When a (101̄0)-cut slab of Ca2 In6 Mg1 (about 11 Å thick (on the ordered crystal's own axes), with Al for the outermost In) is calculated with DFT (PBEsol), the work function φ is 3.50 eV.
When the (10-10) surface of Sc3AgAl3Ge2 (P-62m) (5.8 Å film) is calculated with DFT (LDA), the work function φ is 3.52 eV.
When a (101̄0) slab of As1 Cr1 Ti1 (P6̄2m) (5.7 Å film) is calculated with DFT (PBEsol), the work function φ is 4.19 eV.
When a (100) slab of Cu1 Pt1 Zr4 (I422) (10.0 Å film) is calculated with DFT (PBEsol), the work function φ is 3.37 eV.
We ran DFT (r2SCAN) on a (010) slab of B2 C1 Y1 (Pbam) (3.4 Å film) and found that its work function φ is 2.71 eV.
When a (110) slab of Cr1 Ti1 V2 (P4/mmm) (6.2 Å film) is calculated with DFT (LDA), the work function φ is 4.80 eV.
We ran HISS on the (100) surface of Pb3Sn2SeTe4 (I4/mmm) (6.7 Å film) (remark: doubtful) and found that its work function φ is 4.35 eV.
When a (101̄1) slab of Ta7 V6 (R3̄m) (12.9 Å film) is calculated with r2SCAN+rVV10, the work function φ is 4.19 eV.
When a (110) slab of ordered Hf₀.₅Ti₁.₅Cu (P4mm) (6.3 Å film) is calculated with r2SCAN+SOC, the work function φ is 3.98 eV.
Experiment gives CuO (C2/c) a work function of 5.34 eV (photoelectric threshold of semiconductor, surface possibly not fully clean). We ran DFT (PBEsol) on the (100) surface of CuO (I4/m) (3.4 Å film) and found that its work function φ is 5.01 eV.
When tellurium on the bromine site (TeBr) in a sheet of CuC₂NH₂Br (25% Te) is calculated with r2SCAN+D3(BJ)-ATM (remark: doubtful), the work function φ is 4.37 eV.
We ran MS-B86bl on the (110) surface of InSn2Se4 (I-42d) (3.5 Å film) (remark: doubtful) and found that its work function φ is 4.89 eV.